[r2SCAN-L] Zn2SSe (I-42d), +0.5% biaxial strain in the (110) plane: theoretical direct band gap = 1.929 eV